{"compound": "triclinic PdSe6I2", "space_group": "P-1", "method": "rVV10", "volume per atom [Å³/atom]": 29.2}
{"compound": "monoclinic Cd2Cs2SPo2", "space_group": "C2/m", "method": "r²SCAN", "volume per atom [Å³/atom]": 40.0}